First-principles data

CdI2-type SiS2 (space group P-3m1), +1% uniaxial strain along [11-20], other dimensions held; r2SCAN+D3(BJ); E_strained − E_unstrained: 1.189 meV/atom; uniaxial stress (tension positive): 2.076 GPa
cubic calcium metasilicate perovskite, -1% [001] uniaxial strain; rigid-ion Morse (force field); E_strained − E_unstrained: 0.441 meV/atom; uniaxial stress (tension positive): -1.470 GPa